First-principles data

Crystal & Space group & Theory & Result & experiment \\
\hline
MgHfS$_{2}$ & P6$_{3}$/mmc & r²SCAN & calculated E$_{g}$ (direct) 0.47 eV & - \\
SnBrCl & Pnma & HSE06 & calculated E$_{g}$ (direct) 3.40 eV & - \\
antimony phosphate & P2$_{1}$/m & HSE06 & calculated E$_{g}$ (direct) 5.97 eV; density 4.10 g/cm^3; decomposition energy (negative if stable) -77 meV/atom & density 4.45 g/cm³ (X-ray density) \\
Cs$_{2}$CaF$_{4}$ & I4/mmm & HSE06 & calculated E$_{g}$ (direct) 8.47 eV & - \\
La(CN2)Cl & P21/m & HSE06 & calculated E$_{g}$ (direct) 5.06 eV & - \\
Ca(ClO2)2 & C2/m & HSE06 & calculated E$_{g}$ (direct) 4.27 eV & - \\
sphalerite (zinc sulfide) & - & HSE06 & calculated E$_{g}$ (direct) 3.37 eV & band gap 3.67 eV (cubic, 298 K) \\
Rb$_{4}$Zr$_{3}$Se$_{14}$ & C2/c & HSE06 & calculated E$_{g}$ (direct) 2.25 eV & - \\
potassium hexabromoselenate & Fm-3m & HSE06 & calculated E$_{g}$ (direct) 2.70 eV & - \\
chalcopyrite cadmium germanium phosphide & - & HSE06 & calculated E$_{g}$ (direct) 1.67 eV; density 4.56 g/cm^3; decomposition energy (negative if stable) -14 meV/atom & band gap 1.72 eV (chalcopyrite), density 4.48 g/cm³ (chalcopyrite) \\
CaGeP$_{2}$S$_{6}$ & Pc & HSE06 & calculated E$_{g}$ (direct) 3.15 eV & - \\
β-potassium carbonate & - & HSE06 & calculated E$_{g}$ (direct) 5.52 eV; density 2.38 g/cm^3 & K2CO3 (P21/c): density 2428 kg/m³, or 2.428 g/cm³ (293 K) \\